formula, space group, system, theory, remark, workfunction [eV]
orthorhombic ordered Ta0.5Nb0.5Au (010) surface, Cmm2, 8.4 Å film, MS-B86bl, -, 4.55
In3Se4, -, two-dimensional structure, SCAN+rVV10, doubtful, 5.16
BaBi5, Immm, "(100) surface, 5.1 Å film", r2SCAN+SOC, -, 3.61
CaPd2Sn, -, "slab cut parallel to the (100) plane, about 8 Å thick (on the ordered crystal's own axes), with Pb for the outermost Sn", DFT (r2SCAN), -, 3.38
Nb2WRuO8, Cmmm, "(010) surface, 3.4 Å film", r2SCAN+rVV10, "doubtful: a missing or small moment may come from starting with too little spin, or none", 6.63
orthorhombic Ca3Pd (010) surface, Pnma, 9.6 Å film, DFT (r2SCAN), -, 2.72
monoclinic HfPtSe3Te, C2/m, "two-dimensional structure, 2 layers", MS-B86bl, -, 4.50
Sc3NiZn2, P4/mmm, "(110) surface, 4.6 Å film", DFT (PBEsol), -, 3.51
rhombohedral CIrV2 (11-20) surface, R3m, 5.6 Å film, HSEsol, -, 4.28
hexagonal Pt3U (0001) surface, P63/mmc, 9.9 Å film, DFT (PBEsol), -, 4.44
trigonal AuPt2Te3 (0001) surface, P-3m1, 10.2 Å film, hybrid DFT (HSE06), -, 5.10
orthorhombic Ge6Ta2W (001) surface, C222, 13.4 Å film, DFT (PBEsol), -, 4.30
tetragonal Ga3Ti5 (101) surface, I4/mcm, 4.4 Å film, DFT (PBEsol), -, 3.98
B3W4, -, "slab cut parallel to the (010) plane, about 8 Å thick, with Mo for the outermost W", DFT (r2SCAN), -, 4.45
tetragonal Mo5Ta4Ti (110) surface, P4/mmm, 4.5 Å film, r2SCAN+D3(BJ)-ATM, -, 4.60
monoclinic ordered SnSe1.5Te0.5, Pm, "two-dimensional structure, 1 layer", rVV10, doubtful, 5.58
monoclinic Ca3Ni2Sn4 (010) surface, C2/m, 9.1 Å film, hybrid DFT (HSE06), -, 3.89
tetragonal CaGaRh2Si (100) surface, I4mm, 8.2 Å film, hybrid DFT (HSE06), -, 4.07
CuLa2NiO6, -, "slab cut parallel to the (11-20) plane, about 11 Å thick", DFT (PBEsol), -, 5.74
monoclinic Ge2IrTi2 (100) surface, C2/m, 8.7 Å film, hybrid DFT (HSE06), -, 4.37
tetragonal AgAu3Sc2 (110) surface, P4mm, 5.0 Å film, hybrid DFT (HSE06), -, 3.84
Fe2RhAu, -, "(100) film, about 8 Å thick ({110} on the underlying tetragonal axes), with Ag for the outermost Au", DFT (r2SCAN), -, 4.49
orthorhombic Au2MnSn6 (110) surface, Immm, 11.1 Å film, DFT (r2SCAN), -, 4.36
tetragonal CoLa4Te2 (100) surface, I4/mmm, 9.7 Å film, DFT (r2SCAN), -, 2.61